Calculated properties

AgAuZn (#194) / DFT-r2SCAN / plasma frequency: 8.59 eV / rms Fermi velocity: 13.2 ×10⁵ m/s / resistivity times mean free path: 9.04 ×10⁻¹⁶ Ω m² / lowest plasma frequency: 8.06 eV / highest plasma frequency: 8.84 eV / resistivity times mean free path along best axis: 8.66 ×10⁻¹⁶ Ω m²
Ba2Au (Pbca) / DFT-r2SCAN / electrons per atom (filled shells, Ba 5p): 6.0 / band centre from the Fermi level (filled shells, Ba 5p): -14.59 eV / electrons per atom (filled shells, Au 5d): 9.8 / band centre from the Fermi level (filled shells, Au 5d): -4.74 eV